DFT results

Within r2SCAN-D4//ωB97X-D3(BJ), the gas-phase reaction Hf(MeCp)2(CH3)2 + cyclo[NHSiH2NHSiH2] → Hf(cyclo[NSiH2NHSiH2])(MeCp)2(CH3) + CH4 (second reactant: a molecular model of a silazane ring of two Si; surface modeled: silicon nitride) (remark: not checked against measurements; a structure keeps a stray imaginary mode) is found to have a molar reaction enthalpy Δ<sub>r</sub>H at T = 298 K of -138.6 kJ mol⁻¹.
the gas-phase oxidative addition MoHCp(CO)2 + NH3 → MoH2(NH2)Cp(CO)2 was studied in PBE0-D3(BJ)//ωB97X-D3(BJ) (remark: the same calculation in ωB97M-V missed its lab check on transition metals' reaction enthalpies; a species has a lower, rearranged form), where its molar reaction enthalpy Δ<sub>r</sub>H at T = 298 K equals -11.7 kJ mol⁻¹.
the gas-phase abstraction NbF5 + H → NbF4 + HF was studied in PW6B95-D3(BJ)//ωB97X-D3(BJ) (remark: the same calculation in ωB97M-V missed its lab check on transition metals' reaction enthalpies), where its molar reaction enthalpy Δ<sub>r</sub>H at T = 298 K equals -52.2 kJ mol⁻¹.
the gas-phase reaction AlMeCl2 + HF → AlMeFCl + HCl was studied in r2SCAN-D4//PBE0-D3(BJ), where its ΔH(298 K) of reaction equals -25.4 kJ mol⁻¹.
Within r2SCAN-D4//ωB97X-D3(BJ), the formation of CoHCl(CO)<sub>2</sub>(NO) from Co(CO)<sub>2</sub>(NO) and HCl by gas-phase oxidative addition (remark: the same calculation in ωB97M-V missed its lab check on transition metals' reaction enthalpies; spin-contaminated; the path may end in a higher isomer of the product) is found to have a molar reaction enthalpy Δ<sub>r</sub>H at T = 298 K of -38.5 kJ mol⁻¹.
the gas-phase reaction CoCp2 + Si(NH2)4 → Co(NHSi(NH2)3)Cp + CpH (second reactant: a molecular model of an amino group; surface modeled: silicon nitride) was studied in PW6B95-D3(BJ)//ωB97X-D3(BJ) (remark: not checked against measurements; the new group bends back onto the metal, which a surface may not allow; a ground state's spin is unsure), where its molar reaction enthalpy Δ<sub>r</sub>H at T = 298 K equals 83.8 kJ mol⁻¹.
Within rev-vdW-DF2//PBE0-D3(BJ), the gas-phase reaction AlH(CH3)I → AlH(CH3) + I (remark: not checked against measurements) is found to have an enthalpy change for the reaction at 298 K of 340.4 kJ mol⁻¹.
Within CCSD(T)//PBE0-D3(BJ), the gas-phase reaction LaEt3 → LaHEt2 + C2H4 (remark: not checked against measurements) is found to have a ΔH(298 K) of reaction of 116.0 kJ mol⁻¹.
Within r2SCAN-D4//PBE0-D3(BJ), the gas-phase reaction Zr(OMe)4 → ZrH(OMe)3 + HCHO (remark: not checked against measurements) is found to have a ΔH(298 K) of reaction of 259.0 kJ mol⁻¹.
Within PBE0-D3(BJ), the gas-phase reaction RhO2 → Rh + O2 (remark: not checked against measurements; spin-orbit coupling is treated only roughly; a ground state's spin is unsure) is found to have an enthalpy change for the reaction at 298 K of 279.9 kJ mol⁻¹ and an entropy of reaction at 298 K and 1 bar of 116 J/(mol K).
the gas-phase reaction SiF3(NMe2) → SiHF3 + MeN=CH2 was studied in ωB97M(2)//PBE0-D3(BJ) (remark: not checked against measurements), where its ΔH(298 K) of reaction equals 167.7 kJ mol⁻¹.
Within CCSD(T)//PBE0-D3(BJ), the gas-phase reaction TiBr4 → TiBr3 + Br (remark: not checked against measurements) is found to have an enthalpy change for the reaction at 298 K of 316.0 kJ mol⁻¹.
Within ωB97M-V//ωB97X-D3(BJ), the gas-phase protolysis Cu(Me-amd) + N2H4 → Cu(NH2NH) + HMe-amd (HMe-amd: N,N'-dimethylacetamidine, Me-amd: N,N'-dimethylacetamidinate) (remark: this method missed its lab check on transition metals' reaction enthalpies) is found to have a molar reaction enthalpy Δ<sub>r</sub>H at T = 298 K of 70.1 kJ mol⁻¹, a ΔG<sub>rxn</sub> (100 °C, 1 bar) of 63.1 kJ mol⁻¹, a ΔG<sub>rxn</sub> (200 °C, 1 bar) of 60.7 kJ mol⁻¹, a ΔG<sub>rxn</sub> (300 °C, 1 bar) of 58.2 kJ mol⁻¹ and a ΔG<sub>rxn</sub> (400 °C, 1 bar) of 55.7 kJ mol⁻¹.
Within r2SCAN-D4//ωB97X-D3(BJ), the gas-phase reaction MoOF4 + Si(OH)(OSiH3)3 → Mo(OSi(OSiH3)3)(OH)F4 (second reactant: a molecular model of a lone silanol; surface modeled: silica) (remark: not checked against measurements) is found to have a molar reaction enthalpy Δ<sub>r</sub>H at T = 298 K of -8.0 kJ mol⁻¹.
the vapor-phase conversion of Cu(acac)2 and AlH<sub>3</sub> into CuH(acac) and AlH<sub>2</sub>(acac) via exchange of ligands (acac: acetylacetonate) was studied in PBE0-D3(BJ)//ωB97X-D3(BJ) (remark: not checked against measurements), where its molar reaction enthalpy Δ<sub>r</sub>H at T = 298 K equals -108.9 kJ mol⁻¹.
the gas-phase reaction Hf(MeCp)2(CH3)2 + SiH3OH → Hf(OSiH3)(MeCp)2(CH3) + CH4 (second reactant: a molecular model of a lone silanol, in its smallest model; surface modeled: silica) was studied in ωB97M-V//ωB97X-D3(BJ) (remark: not checked against measurements), where its molar reaction enthalpy Δ<sub>r</sub>H at T = 298 K equals -194.8 kJ mol⁻¹, its ΔG<sub>rxn</sub> (100 °C, 1 bar) equals -183.7 kJ mol⁻¹, its ΔG<sub>rxn</sub> (200 °C, 1 bar) equals -179.5 kJ mol⁻¹, its ΔG<sub>rxn</sub> (300 °C, 1 bar) equals -175.0 kJ mol⁻¹ and its ΔG<sub>rxn</sub> (400 °C, 1 bar) equals -170.1 kJ mol⁻¹.